With PBE0-D3(BJ)//ωB97X-D3(BJ), we obtain for the product complex of the vapor-phase ligand redistribution TaH2(CH3O)3 + SiH4 → TaH3(CH3O)2 + SiH3OCH3 (singlet) (remark: not checked against measurements) an enthalpy at 298 K relative to the separated reactants of 17.3 kJ/mol. Calculations on the reactant complex of the gas-phase protolysis Rh(EtCp)(CO)2 + HCOOH → Rh(HCOO)(CO)2 + EtCpH (singlet; EtCpH: 1-ethylcyclopentadiene) with r²SCAN-D4//ωB97X-D3(BJ) (remark: not checked against measurements) yield an enthalpy at 298 K relative to the separated reactants of -32.0 kJ/mol. Calculations on the reactant adduct in the vapor-phase protolysis step TaCl5 + CH3CH2OH → Ta(CH3CH2O)Cl4 + HCl (singlet) with PW6B95-D3(BJ)//ωB97X-D3(BJ) (remark: not checked against measurements) yield an enthalpy at 298 K relative to the separated reactants of -88.1 kJ/mol. Calculations on an intermediate of the gas-phase ligand exchange Sc(CH3)2Br + Al(CH3)3 → Sc(CH3)3 + Al(CH3)2Br (singlet, with both the old and the new bonds) with r²SCAN-D4//ωB97X-D3(BJ) (remark: not checked against measurements) yield an enthalpy at 298 K relative to the separated reactants of -140.6 kJ/mol. Calculations on the reactant complex of the gas-phase protolysis TiF4 + CH3C(O)OH → Ti(CH3C(O)O)F3 + HF (singlet) with PW6B95-D3(BJ)//ωB97X-D3(BJ) (remark: not checked against measurements) yield an enthalpy at 298 K relative to the separated reactants of -65.8 kJ/mol. With PW6B95-D3(BJ)//ωB97X-D3(BJ), we obtain for the pre-reaction complex of the gas-phase ligand exchange TaHI4 + AlH3 → TaH2I3 + AlH2I (singlet) (remark: not checked against measurements) an enthalpy at 298 K relative to the separated reactants of -137.4 kJ/mol. With PBE0-D3(BJ)//ωB97X-D3(BJ), we obtain for the product complex of the vapor-phase ligand redistribution VOCl3 + Al(C2H5)3 → VO(C2H5)Cl2 + Al(C2H5)2Cl (singlet) (remark: not checked against measurements) an enthalpy at 298 K relative to the separated reactants of -145.7 kJ/mol. With PBE0-D3(BJ)//ωB97X-D3(BJ), we obtain for the reactant adduct in the vapor-phase protolysis step TaF4I + HI → TaF3I2 + HF (singlet) (remark: not checked against measurements) an enthalpy at 298 K relative to the separated reactants of -19.5 kJ/mol. Calculations on the product complex of the vapor-phase ligand redistribution WOCl4 + Ga(CH3)3 → WO(CH3)Cl3 + Ga(CH3)2Cl (singlet) with ωB97M-V//ωB97X-D3(BJ) (remark: not checked against measurements) yield an enthalpy at 298 K relative to the separated reactants of -119.1 kJ/mol. Calculations on the product complex of the gas-phase ligand exchange Ni(tmeda)Cl2 + SiH2I2 → Ni(tmeda)ClI + SiH2ClI (triplet; tmeda: tetramethylethylenediamine) with ωB97M-V//ωB97X-D3(BJ) (remark: not checked against measurements) yield an enthalpy at 298 K relative to the separated reactants of -55.1 kJ/mol. Calculations on an intermediate of the gas-phase ligand exchange W(CH3)F5 + Al(CH3)3 → W(CH3)2F4 + Al(CH3)2F (singlet, with both the old and the new bonds) with PBE0-D3(BJ)//ωB97X-D3(BJ) (remark: not checked against measurements) yield an enthalpy at 298 K relative to the separated reactants of -81.3 kJ/mol. Calculations on the product complex of the gas-phase protolysis Pt(CH2CHCH2)2 + CH3C(O)OH → Pt(CH2CHCH2)(CH3C(O)O) + CH3CHCH2 (singlet) with ωB97M-V//ωB97X-D3(BJ) (remark: not checked against measurements) yield an enthalpy at 298 K relative to the separated reactants of -53.1 kJ/mol.